{"formula": "triclinic C10H22MnN4O16P4", "sg": "P-1, No. 2", "xc": "r2SCAN+U+rVV10", "nearest neighbours (H–O) [Å]": 0.97, "nearest neighbours (N–H) [Å]": 1.04, "nearest neighbours (H–C) [Å]": 1.07, "nearest neighbours (N–C) [Å]": 1.33, "nearest neighbours (C–O) [Å]": 1.43, "nearest neighbours (P–O) [Å]": 1.50}
{"formula": "triclinic lithium silver zinc chloride (LiAg2ZnCl6)", "sg": "P1, No. 1", "xc": "DFT-r2SCAN", "nearest neighbours (Zn–Cl) [Å]": 2.27, "nearest neighbours (Li–Cl) [Å]": 2.36, "nearest neighbours (Ag–Cl) [Å]": 2.47}
{"formula": "monoclinic La8O3N4", "sg": "C2/m, No. 12", "xc": "DFT-r2SCAN", "nearest neighbours (La–N) [Å]": 2.52, "nearest neighbours (La–O) [Å]": 2.61}
{"formula": "orthorhombic Pb2B5O9I", "sg": "Pnn2, No. 34", "xc": "DFT-r2SCAN", "nearest neighbours (B–O) [Å]": 1.36, "nearest neighbours (Pb–O) [Å]": 2.51, "nearest neighbours (Pb–I) [Å]": 3.16}